Calculations on rhombohedral W₄N₈H₇ (R3m) with r2SCAN, from the optical spectrum yield a free-carrier plasma frequency ωp of 2.02 eV.
With r2SCAN, from the optical spectrum, we obtain for Zn2GaAl3 (P63/mmc) a free-carrier plasma frequency ωp of 8.54 eV.